Simulation summary

We ran r2SCAN+rVV10 on wurtzite-structure AlN with 50% of its cation sites occupied by In (stress-free, Al$_{24}$In$_{24}$N$_{48}$ SQS supercell, one configuration) and found that its volume/cation is 25.41 Å³, its unit-cell c/a ratio is 1.610 and its ū (cell-averaged internal parameter) is 0.3800.

We ran r2SCAN+rVV10 on Al-doped monoclinic HfO$_{2}$ (P21/c) with Al on 6.25% of cation sites and charge-compensating vacancies on 1.56% of O sites (Hf$_{30}$Al$_{2}$O$_{63}$ SQS supercell, one configuration, matched to the polar phase's (001) plane at -2% biaxial strain, own lowest-energy orientation) and found that its volume/cation is 33.03 Å³ and its mean in-plane stress (tensile positive) is -8.5 GPa.

When rock salt AlN with Lu on 8.33% of the cation sites (stress-free, one quasi-random Al44Lu4N48 cell) is calculated with r2SCAN+rVV10, the volume/cation is 17.40 Å³.

When polar orthorhombic (Pca21) ZrO$_{2}$ with Dy on 6.25% of the cation sites and compensating vacancies on 1.56% of the O sites (fully relaxed, one Zr$_{30}$Dy$_{2}$O$_{63}$ SQS, uniform shift-across (SA) switching path through Pbcm, O passing through the cation planes) is calculated with r2SCAN+rVV10 (remark: 4f levels left out), the transition-state cell volume normalized per cation site is 33.48 Å³ and the computed E$_{g}$ (at the transition state) is 3.6 eV.

When polar o-ZrO$_{2}$ co-doped on the cation sublattice with La (3.12%) and Nb (3.12%) (no applied stress, one quasirandom Zr$_{30}$LaNbO$_{64}$ supercell, lowest-energy route found for polarity inversion of 32 f.u., path unconstrained) is calculated with r2SCAN+rVV10, the transition-state cell volume normalized per cation site is 34.26 Å³ and the computed E$_{g}$ (at the transition state) is 3.9 eV.

We ran r2SCAN+rVV10 on vacancy-compensated Si-doped zinc-blende AlN (Si on 18.8% and vacancies on 6.25% of cation sites) (stress-free, Al$_{36}$Si$_{9}$N$_{48}$ SQS supercell, one configuration) and found that its volume/cation is 20.28 Å³.

We ran r2SCAN+rVV10 on tetragonal (P42/nmc) HfO2 with Ge on 18.8% of the cation sites (stress-free, one quasi-random Hf26Ge6O64 cell) (remark: the tetragonal cell is distorted, and is tetragonal only on average) and found that its volume/cation is 32.75 Å³.

We ran r2SCAN+rVV10 on the antipolar Pbca phase of HfO$_{2}$ with 25% of the cations replaced by Zr, layer by layer, in adjacent cation planes normal to the b axis of the ferroelectric phase (variable-cell relaxation to zero stress, Hf$_{24}$Zr$_{8}$O$_{64}$ supercell) and found that its volume/cation is 33.06 Å³.

When Ba-doped monoclinic ZrO$_{2}$ (P21/c) with Ba on 3.12% of cation sites and charge-compensating vacancies on 1.56% of O sites (Zr$_{31}$BaO$_{63}$ SQS supercell, one configuration, matched to the polar phase's (001) plane at +3% biaxial strain, own lowest-energy orientation) is calculated with r2SCAN+rVV10, the volume/cation is 35.93 Å³ and the mean in-plane stress (tensile positive) is 3.0 GPa.

We ran r2SCAN+rVV10 on polar orthorhombic (Pca21) HfO$_{2}$ with Sn on 25% of the cation sites (σ = 0, one Hf$_{24}$Sn$_{8}$O$_{64}$ SQS supercell, coherent polarization reversal with polar/spacer layer exchange) and found that its transition-state cell volume normalized per cation site is 34.57 Å³ and its computed E$_{g}$ (at the transition state) is 4.2 eV.

We ran r2SCAN+rVV10 on o-ZrO$_{2}$ (Pca2₁, polar) ((111)-oriented film, -3% biaxial strain) and found that its volume/cation is 32.71 Å³, its mean displacement of the anions along the polar axis from the cubic fluorite positions is 0.312 Å and its mean in-plane stress (tensile positive) is -13.3 GPa.

When Sr-Zr co-doped wurtzite AlN with 25% Sr and 25% Zr on the cation sites (stress-free, Al$_{24}$Sr$_{12}$Zr$_{12}$N$_{48}$ SQS supercell, one configuration) is calculated with r2SCAN+rVV10, the volume/cation is 27.34 Å³, the unit-cell c/a ratio is 1.513 and the ū (cell-averaged internal parameter) is 0.3982.

When polar orthorhombic (Pca21) HfO$_{2}$ with Sr on 3.12% of the cation sites and compensating vacancies on 1.56% of the O sites (uniform cation-plane-crossing switching path through Pbcm (oxygen crosses), (001) film, ε$_{biax}$ = +3%, one quasirandom Hf$_{31}$SrO$_{63}$ cell) is calculated with r2SCAN+rVV10, the transition-state cell volume normalized per cation site is 33.54 Å³ and the computed E$_{g}$ (at the transition state) is 3.4 eV.

When Sc-doped tetragonal (P42/nmc) ZrO$_{2}$ with Sc on 18.8% of cation sites and compensating vacancies on 4.69% of O sites (stress-free, Zr$_{26}$Sc$_{6}$O$_{61}$ SQS supercell, one configuration) is calculated with r2SCAN+rVV10, the volume/cation is 32.86 Å³.

We ran r2SCAN+rVV10 on wurtzite-structure GaN with 8.33% of its cation sites occupied by Gd (stress-free, Ga$_{44}$Gd$_{4}$N$_{48}$ SQS supercell, one configuration) and found that its volume/cation is 23.65 Å³, its unit-cell c/a ratio is 1.614 and its ū (cell-averaged internal parameter) is 0.3792.

We ran r2SCAN+rVV10 on Sb-doped orthorhombic Pbcn Hf$_{0.5}$Zr$_{0.5}$O$_{2}$ with 12.5% of cation sites doped and charge-compensating O vacancies on 3.12% of O sites (stress-free, Hf$_{14}$Zr$_{14}$Sb$_{4}$O$_{62}$ SQS supercell, one configuration) and found that its volume/cation is 36.81 Å³.

When Ga-doped tetragonal (P42/nmc) ZrO$_{2}$ with Ga on 6.25% of cation sites and compensating vacancies on 1.56% of O sites (Zr$_{30}$Ga$_{2}$O$_{63}$ SQS supercell, one configuration, matched to the polar phase's (111) plane at +2% biaxial strain, own lowest-energy orientation) is calculated with r2SCAN+rVV10 (remark: the tetragonal cell is distorted, and is tetragonal only on average), the volume/cation is 34.09 Å³ and the mean in-plane stress (tensile positive) is 3.4 GPa.

When polar orthorhombic (Pca21) Hf$_{0.5}$Zr$_{0.5}$O$_{2}$ with Yb on 12.5% of the cation sites and compensating vacancies on 3.12% of the O sites (stress-free, Hf$_{14}$Zr$_{14}$Yb$_{4}$O$_{62}$ SQS supercell, one configuration) is calculated with r2SCAN+rVV10, the volume/cation is 34.01 Å³ and the mean displacement of the anions along the polar axis from the cubic fluorite positions is 0.234 Å.

When polar orthorhombic (Pca21) HfO2 with Nb on 3.12% of the cation sites and N on 1.56% of the anion sites (stress-free, one quasi-random Hf31NbO63N cell, lowest unconstrained path found for polarization reversal in 32 formula units) is calculated with r2SCAN+rVV10, the transition-state cell volume normalized per cation site is 32.79 Å³ and the computed E$_{g}$ (at the transition state) is 3.6 eV.

We ran r2SCAN+rVV10 on ferroelectric orthorhombic (Pca2_1) Hf$_{0.5}$Zr$_{0.5}$O$_{2}$ with 1.56% uncompensated oxygen vacancies (per O site) ((001) epitaxial film, +2% biaxial strain, alloy modeled by one Hf$_{16}$Zr$_{16}$O$_{63}$ SQS) and found that its volume/cation is 34.37 Å³, its mean displacement of the anions along the polar axis from the cubic fluorite positions is 0.276 Å and its mean in-plane stress (tensile positive) is 8.4 GPa.

When polar orthorhombic (Pca21) Hf$_{0.5}$Zr$_{0.5}$O$_{2}$ with Ca on 3.12% of the cation sites and compensating vacancies on 1.56% of the O sites (Zr$_{16}$Hf$_{15}$CaO$_{63}$ SQS supercell, one configuration, matched to the polar phase's (001) plane at +1% biaxial strain, own lowest-energy orientation) is calculated with r2SCAN+rVV10, the volume/cation is 33.94 Å³ and the mean in-plane stress (tensile positive) is 2.3 GPa.

We ran r2SCAN+rVV10 on zinc blende AlN doped with 16.7% Sc on the cation sites (stress-free, Al$_{40}$Sc$_{8}$N$_{48}$ SQS supercell, one configuration) and found that its volume/cation is 22.00 Å³.

We ran r2SCAN+rVV10 on polar o-Hf$_{0.5}$Zr$_{0.5}$O$_{2}$ co-doped with cation-site Al (3.12%) and anion-site F (1.56%) (fully relaxed, one Zr$_{16}$Hf$_{15}$AlO$_{63}$F SQS, uniform shift-across (SA) switching path through Pbcm, O passing through the cation planes) and found that its transition-state cell volume normalized per cation site is 32.55 Å³ and its computed E$_{g}$ (at the transition state) is 4.7 eV.

When Mg-Si co-doped wurtzite AlN with 12.5% Mg and 12.5% Si on the cation sites (no applied stress, one quasirandom Al$_{36}$Mg$_{6}$Si$_{6}$N$_{48}$ supercell, lowest-energy route found for polarity inversion of 48 f.u., path unconstrained) is calculated with r2SCAN+rVV10, the transition-state cell volume normalized per cation site is 21.28 Å³, the ratio of lattice constants c/a at the transition state is 1.621 and the computed E$_{g}$ (at the transition state) is 3.4 eV.